First-principles data

Task: estimate the HSE06@PBE result for the (110) surface of tetragonal zinc germanate (Zn2GeO4) [#122] (7.6 Å thick film).
Answer: electron affinity 4.94 eV